DFT results

Within DFT (PBEsol), the calcium indium vanadium fluoride CaInVF₆ (P312) is found to have a ΔHf of -2.88 eV atom⁻¹.

Within PBEsol+D3, AgCu₂PS₄ (Pmn2₁) (+1.6% biaxial strain in the (001) plane) is found to have an E_strain of 4.326 meV atom⁻¹ and an average in-plane normal stress (+ tensile, − compressive) of 2.465 GPa.

the zirconium titanium nickel silicide Zr₂TiNiSi₄ (Pm) was studied in hybrid DFT (HSE06) (remark: doubtful: it includes the strain energy of another functional's geometry), where its ΔHf equals -0.65 eV atom⁻¹.

Within hybrid DFT (HSE06), WCu2Ni (P4/mmm) (on the lattice of WRu2Ni) is found to have a density of states N(E) averaged over approximately EF ± 0.2 eV of 0.345 states/eV per atom, a spin polarisation in the vicinity of the Fermi level of -44.24 % and a maximum local spin moment of 1.347 μB.

Within DFT (PBEsol), MgCdPt2O6 (R3) is found to have a hole effective mass (harmonic mean over directions) of 1.944 m₀, a Voigt–Reuss–Hill shear modulus of 73.63 GPa, a Young's modulus E in the Hill approximation of 195.4 GPa, an elastic stiffness c11 of 322.1 GPa and an elastic stiffness c12 of 169.4 GPa.

Within hybrid DFT (HSE06), the sodium indium selenide NaInSe₂ (R3m) is found to have a calculated energy gap of 1.86 eV.

the dysprosium copper phosphide DyCuP₂ (I-4m2) was studied in DFT (PBEsol), where its calculated energy gap equals 0.00 eV.

Within MACE-MPA-0 (machine-learned potential), MgPbCdZnTe₄ (P2/m) is found to have a min. optical phonon freq. at Γ (imag. as negative) of -70.88 cm⁻¹.

Within N12, the indium tin sulfide In₂SnS (I-42d) is found to have a ΔHf of -0.09 eV atom⁻¹.

LaV₂Si₂C (P4/mmm) (on the lattice of LaMo2Si2C) was studied in DFT (r2SCAN), where its density of states N(E) averaged over approximately EF ± 0.2 eV equals 0.659 states/eV per atom, its directionally averaged bare plasma frequency equals 2.465 eV, its bare in-plane plasma frequency ωp,ab equals 2.508 eV, its c-axis Drude plasma frequency equals 2.377 eV, its orientationally averaged ρλ figure of merit equals 24.48 10⁻¹⁶ Ω m² and its in-plane ρ0 × λ (⊥ c) equals 21.98 10⁻¹⁶ Ω m².

Within hybrid DFT (HSE06), Ti2SiGe3 (Cm) is found to have a calculated energy gap of 0.00 eV.

Within DFT (LDA), ordered In₀.₅Ga₀.₅S₀.₅Te₀.₅ (Pm) is found to have a ΔHf of -0.42 eV atom⁻¹.